Simulation summary

orthorhombic Fe4Si7Ge in No. 44 | GGA-PBEsol | formation energy from the elements: -0.2 eV per atom
monoclinic WNbVCrC3 in No. 6 | MACE-MPA-0 (machine-learned potential) | atomic volume: 11 Å³ per atom